Calculated properties

| crystal | system | method | remark | E_seg relative to a substitutional site in bulk Cu (negative if bound) [eV] |
|---|---|---|---|---|
| grain-boundary Zn in fcc Cu, S11 (332)[11̄0] symmetric tilt boundary | substituting for Cu 0.6 Å from the boundary plane, one solute atom per 1.20 nm² | r²SCAN | this method missed its lab check | -0.01 |